Calculations on an In atom (bonded to 5 O at 2.08 to 2.21 Å) in melt-quenched amorphous InGaZnO₄ (quench rate 3 K/ps) (no defects, quench #8) with r2SCAN (remark: such values missed their lab check, which had only other elements; a learned potential made the glass) yield a ¹¹⁵In C_Q of 91 MHz and an electric field gradient asymmetry parameter of 0.07. Calculations on SiH₃OH(a) → SiH₃(a) + OH(a) on the molybdenum (110) surface with r2SCAN+rVV10//rev-vdW-DF2 (remark: the same calculation in rev-vdW-DF2 missed its lab check; it probably has a faster way to split) yield an activation energy (E_a) relative to the adsorbed reactant state of 0.70 eV and a transition-state energy relative to the gas-phase reactant of -2.23 eV. Calculations on manganese-doped tetragonal Hf₀.₅Zr₀.₅O₂ (space group P42/nmc) with Mn on 3.12% of its cation sites and compensating vacancies on 1.56% of its O sites (fully relaxed Zr₁₆Hf₁₅MnO₆₃ supercell, one special quasi-random structure) with LDA (remark: the same calculation in r2SCAN+rVV10 missed its lab check) yield a mean strain-clamped static permittivity, electronic plus ionic of 45.4, a lowest principal clamped static permittivity ε^S of 20.3, an intermediate principal static κ at fixed strain of 55.6 and a largest eigenvalue of the static dielectric tensor at fixed strain of 60.1. Calculations on an O vacancy with added H near the interface of SiO2 on the polar faces of GaN (0.7 Å into the amorphous SiO2 from interface 1, the Ga face, (0001), of GaN against SiO2) with HISS (remark: one site in one model; includes a wider rearrangement of the stack; the same calculation in HSE06 missed its lab check) yield a defect transition level (+1/-1) above E_V of GaN of 3.09 eV. With B3LYP-D4/C-PCM, we obtain for TS2 of Si-N scission by H₂SO₄(aq) (silicon nitride modeled as the cluster Si(OH)₃-NH₂) (3 further explicit waters, etchant at 1 mol/L, its parts already together, associative path; at this point: Si-N breaks and 2 H transfers) a Si–N(leaving group) distance of 2.912 Å and an absolute value of the imaginary frequency of 80 1/cm. With r2SCAN+rVV10, we obtain for HfCl₄ on clean GaN(101̄0) (molecular adsorption, coverage 1.01 nm⁻²) (remark: not checked against measurements) an energy of adsorption, negative when adsorption is favorable of -3.96 eV. Calculations on the reaction SiH3CH3(g) → SiH3* + CH3* (dissociative adsorption) at two bonded surface atoms (bare Si and bare Si) on otherwise H-covered Si(110) (1.25 nm² cell) with r2SCAN+rVV10 yield a ΔE_ZPE of the intrinsic activation barrier (adsorbed state → TS) of -0.04 eV, a zero-point vibrational energy (ZPVE) correction to the TS energy, relative to the separated reactants of 0.00 eV, a ZPE contribution to the adsorption energy of the precursor state before reaction of 0.04 eV and a change in the product's energy relative to the separated reactants on including ZPE of 0.05 eV. Calculations on Co at an interstitial site (Coᵢ) in tantalum nitride Ta₃N₅ in Cmcm with r2SCAN (remark: a lower state may be missing) yield a Co site-projected magnetic moment inside the PAW augmentation sphere, defect charge 0 of 1.26 Bohr magnetons.